Calculations on AgAuCdSiSe4 (I-4) with PBEsol yield a calculated band gap of 0.0 eV.
With HSE06, we obtain for cadmium metaniobate (C2/m) ((001) plane strained biaxially by -1.2%) a calculated band gap of 4.8 eV.
Calculations on Hf6PtAl2 (P-62m) (+1.6% uniaxial strain along [1-100]) with LDA yield a calculated band gap of 0.0 eV.
With HSE06, we obtain for Ag₂HfS₂Se (C2/m) a calculated band gap of 1.9 eV.